When the etch step (*Si)(*SiH)2SiCl + HCl(g) → (*SiH)2SiCl2 + *SiH (HCl breaking the Si-Si back bond) on Si(110) surface with each topmost Si atom bonded to one H atom (simulation cell of 1.25 nm²) is calculated with r²SCAN+rVV10 (remark: this method missed its lab check on barriers), the activation barrier relative to the adsorbed reactants is 2.27 eV, the relative TS energy (separated reactants = 0) is 2.09 eV and the reverse barrier is 2.56 eV.
We ran HSE06-D3(BJ)//r²SCAN+rVV10 on the reaction GeH4(g) + Cl* → H* + GeH3Cl(g) (exchange with a surface group; the two bonds swap partners) at a surface Si atom on Si(001)-2x1:Cl containing one P atom in the subsurface position right below the reaction site (A = 2.36 nm² per surface cell) (remark: not checked against measurements; a lower path may exist; its electronic state is in doubt) and found that its activation barrier relative to the adsorbed state is 1.64 eV, its saddle-point energy relative to the separated reactants is 1.44 eV and its activation energy of the reverse reaction starting from the adsorbed products is 1.14 eV.
We ran rev-vdW-DF2//r²SCAN+rVV10 on the reaction O-H* + MoCp2H2 → O-MoH2(C5H5)* + CpH (MoCp2H2 = bis(cyclopentadienyl)dihydridomolybdenum) on SiOCH, modeled as methylated amorphous SiO2 with 2.8 Si-CH3 and 1.4 OH per nm² (A = 1.45 nm² per cell) (remark: r2SCAN+rVV10 missed its lab check on barriers; one patch of a glass that a learned potential made; the slab may have a lower form) and found that its activation energy from the adsorbed state is 1.71 eV and its ETS − E(separated reactants) is 0.90 eV.
When the reaction N-H* + AlCl3 → N-AlCl2* + HCl (first ligand exchange) on β-Si3N4(0001) terminated with 6.0 NH2 and 6.0 NH groups per nm² (A = 1.50 nm² per surface cell) is calculated with ωB97M-V//r²SCAN+rVV10 (remark: r2SCAN+rVV10 missed its lab check on barriers; the saddle may be that of another motion), the activation barrier relative to the adsorbed state is 1.39 eV, the saddle-point energy relative to the separated reactants is -0.98 eV, the reverse barrier from an intermediate is 0.19 eV and the energetic span δE, max(Ej − Ei) with state j after state i, desorption included is 1.74 eV.
We ran rev-vdW-DF2//r²SCAN+rVV10 on the etch step *NbOF2 + *F → NbOF3(g) (the Nb is an adatom, and takes F from the terrace) on Nb(110) whose terrace holds 0.8 F atoms per nm² (surface area of 1.23 nm² per cell) (remark: not checked against measurements; its electronic state is in doubt; the saddle may be that of another motion) and found that its kinetic barrier is 0.50 eV, its Ea,rev (from the adsorbed products) is 0.03 eV and its highest overall barrier between any state and a later state, with the desorption step counted is 3.21 eV.
We ran r²SCAN+rVV10 on the reaction Si-N + H2O → Si-OH + H-N of one molecule with one Si-N bond in amorphous SiBCN with 8 at.% H (Si28B24N54C8H10 model) (at the bond site of the lowest-energy saddle point identified) (remark: barely checked against measurements; the glass is a bond-switching model; this glass's gap and easiest reactions may be those of defects; probably about 0.2 eV too low, to judge by coupled cluster on molecules; the molecule may have easier ways to react) and found that its barrier to reaction from the molecule's energetically most favourable state beside the bond is 0.23 eV.
We ran r²SCAN+rVV10 on the reaction Cl* + H* → HCl(g) (recombinative desorption) at neighbouring atoms of two dimers in one row (Si-Cl and Si-H) on otherwise clean Si(001)-2×1, with one Sb atom as the first atom's partner in its dimer (2.36 nm² cell) (remark: this method missed its lab check on barriers; the saddle may be that of another motion) and found that its ΔE‡ is 2.75 eV, its reverse barrier from an intermediate is 0.16 eV and its energetic span δE, max(Ej − Ei) with state j after state i, desorption included is 3.00 eV.
When the reaction P=O + H2O → P(OH)-OH of one molecule with one P=O bond in BPSG dielectric containing three boron and two phosphorus atoms per 14 silicon atoms (represented by Si28B6P4O75) (at one 1.45 Å bond picked as typical, with the attacked P bonded to O at 1.45, O at 1.57, O at 1.57 and O at 1.58 Å, and the double bond's O to P at 1.45 Å, the 1st of 2 such) is calculated with PBE0-D3(BJ) on r²SCAN+rVV10 geometries (remark: barely checked against measurements; the glass is a bond-switching model; other bonds change too; probably about 0.2 eV too low, to judge by coupled cluster on molecules; includes the molecule's move from another atom, where it may react more easily), the barrier to reaction from the molecule's energetically most favourable state beside the bond is 1.57 eV.
We ran r²SCAN+rVV10 on the reaction WF5* → WF4* + F* (further dissociation; following WF6 → WF5* + F*; the grafted W is bonded to three Ir of the surface) on bare Ir(111) surface (A = 1.02 nm² per surface cell) (remark: not checked against measurements) and found that its activation energy relative to the initial point of the path is 0.25 eV and its reverse barrier is 0.06 eV.
We ran r²SCAN+rVV10 on the etch step *Hf + *OH + HBr(g) → *Hf-Br + H2O(g) (HBr turning OH into H2O) on aminated m-HfO2(001) (3.8 bridging NH2/nm², 3.8 bridging OH/nm²) (surface area of 1.06 nm² per cell) (remark: not checked against measurements; a lower path may exist; the surface is metastable, as it has a lower form) and found that its activation barrier relative to the adsorbed state is 0.06 eV and its transition-state energy vs. reactants at infinite separation is -0.27 eV.
We ran rev-vdW-DF2//r²SCAN+rVV10 on the reaction O-H* + WF6 → O-WF5* + HF on OH-terminated disordered RuO2 layer on Ru(0001) at 3.8 OH/nm², modelling native ruthenium oxide (A = 1.57 nm² per cell) (remark: r2SCAN+rVV10 missed its lab check on barriers; a lower path may exist; includes a rearrangement of the surface; its electronic state is in doubt; one patch of a glass that a learned potential made) and found that its activation energy from the adsorbed state is 0.79 eV.
We ran ωB97M-V//r²SCAN+rVV10 on the ligand transfer F* + Hhfac → hfac* + HF, which hands hfac to a top Zn atom (originally bonded to 5 F) on ZnF2(110) surface (surface area of 1.65 nm² per cell) (remark: r2SCAN+rVV10 missed its lab check on barriers; a lower path may exist; no saddle was found; the product has a lower form) and found that its activation barrier relative to the adsorbed state is 1.22 eV and its highest overall barrier between any state and a later state, with the desorption step counted is 1.22 eV.
We ran RPBE//r²SCAN+rVV10 on the reaction HCOOH → CHO2* + H* (by C-H scission) on bare Ru(0001) (1.01 nm² cell) (remark: r2SCAN+rVV10 missed its lab check on barriers; a lower path may exist; the saddle may be that of another motion) and found that its activation energy from the adsorbed state is 0.62 eV and its ETS − E(separated reactants) is 0.46 eV.
When the reaction C2H2(g) → C2H2* (addition to dangling bonds; one C atom bonds to each site) at the two atoms of one dimer (bare Ge and bare Ge) on otherwise H-saturated Ge(001)(2×1) (A = 2.56 nm² per surface cell) is calculated with HSE06-D3(BJ)//r²SCAN+rVV10 (remark: r2SCAN+rVV10 missed its lab check on barriers), the activation barrier relative to the adsorbed state is 0.28 eV, the saddle-point energy relative to the separated reactants is -0.25 eV and the reverse barrier is 1.95 eV.
When the reaction O-H* + SiMe3(NMe2) → O-SiMe3* + HNMe2 (first ligand exchange) on hydroxylated bixbyite In2O3(111) surface with a bridging OH density of 3.4 nm⁻² (A = 1.78 nm² per surface cell) is calculated with HSE06-D3(BJ)//r²SCAN+rVV10 (remark: r2SCAN+rVV10 missed its lab check on barriers; a lower path may exist; the saddle may be that of another motion), the activation barrier relative to the adsorbed state is 0.76 eV, the saddle-point energy relative to the separated reactants is -0.30 eV, the activation energy of the reverse reaction starting from the adsorbed products is 0.65 eV and the energetic span δE, max(Ej − Ei) with state j after state i, desorption included is 0.83 eV.
We ran r²SCAN+rVV10 on the reaction Be (adatom) + In (top layer) → Be (top layer) + In (adatom) (an adatom's exchange into the top layer) on adsorbate-free InN(10-10) (A = 1.61 nm² per surface cell) (remark: not checked against measurements; a carrier lies partly on the slab's underside) and found that its ΔE‡ is 0.67 eV and its reverse barrier is 2.17 eV.